We ran PET-OMAD-S (machine-learned potential) on ordered Zn<sub>0.5</sub>Cd<sub>0.5</sub>N<sub>6</sub> in P1, no. 1 and found that its highest phonon frequency at q = 0 for the cell used in the calculation is 2240 1/cm.